Crystal, Space group, Theory, Cell volume per atom [A^3/atom]
monoclinic PtPd2K2Te4, "C2/m, monoclinic", PET-OMAD-S (machine-learned potential), 29
monoclinic Li2ThSr2Se5, "C2/m, monoclinic", GGA-PBEsol, 25